Simulation summary

Task: estimate the DD-PBE0 on HSE06 geometries result for nickel at an interstitial site (Ni<sub>i</sub>) in corundum (Al<sub>2</sub>O<sub>3</sub>) (charge -1, spin 1/2, about C1 symmetry, nucleus: Al with 5 O at 1.83 to 2.07 Å and 1 Ni at 2.28 Å, 2.28 Å from the atom with the most spin) (remark: this charge is never the stable one).
Answer: ²⁷Al C<sub>Q</sub> -11.8 MHz and net spin within the atom's Voronoi cell 0.133 electrons